Computed values

| formula | space group | method | absorption of a small sphere in water (400 to 700 nm) [μm²/μm³] | absorption of a small sphere in water (700 to 1350 nm) [μm²/μm³] |
|---|---|---|---|---|
| Ti3MnRh2Al3 | P-62m, #189 | DFT-r2SCAN | 9.8 | 3.4 |
| TaNbW2B4 | Pmm2, #25 | DFT-r2SCAN | 15 | 4.7 |
| SrZnAl3 | Cmcm, #63 | DFT-r2SCAN | 10 | 5.2 |
| Ir2VSi | P4/mmm, #123 | DFT-r2SCAN | 8.5 | 5.9 |
| Pd4Pt5Ga4 | I4/m, #87 | DFT-r2SCAN | 18 | 4.4 |
| Au4SnP10 | R3m, #160 | DFT-r2SCAN | 6.4 | 1.8 |
| CaAgGa4 | Cmcm | DFT-r2SCAN | 11 | 2.5 |
| Nb2VRu | P4/mmm | DFT-r2SCAN | 10 | 3.6 |
| Y5W2C7 | Cmmm, #65 | DFT-r2SCAN | 13 | 6.2 |
| Y2ZnAl | Fm-3m | DFT-r2SCAN | 13 | 3.3 |
| Ca3TaNb3N8 | R-3m, #166 | DFT-r2SCAN | 7.1 | 14 |
| ScTiAl2 | P4/mmm, #123 | DFT-r2SCAN | 17 | 6.1 |
| Mg4Pd3As | R-3m | DFT-r2SCAN | 22 | 5.5 |
| Hf2ZrNbO | P4/mmm | DFT-r2SCAN | 16 | 4.2 |
| Pd4Zn3 | R-3 | DFT-r2SCAN | 22 | 5.2 |
| La5Ag5Zn2 | C2/m, #12 | DFT-r2SCAN | 31 | 4.7 |
| LaPtAu | C2/m, #12 | DFT-r2SCAN | 14 | 7.6 |
| YHfCo2 | P4/mmm, #123 | DFT-r2SCAN | 12 | 8.2 |
| Ca3Cu4 | Cmcm | DFT-r2SCAN | 36 | 4.1 |
| Mg5Ag2Ga2 | C2/m, #12 | DFT-r2SCAN | 9.0 | 3.2 |
| YIr2Al2 | P4/nmm, #129 | DFT-r2SCAN | 13 | 5.7 |
| Sr2PdPt | P2_1/m, #11 | DFT-r2SCAN | 18 | 6.9 |
| RhIrZn2 | Fm-3m, #225 | DFT-r2SCAN | 21 | 5.9 |
| Pt3Ag4 | C2/m | DFT-r2SCAN | 19 | 4.3 |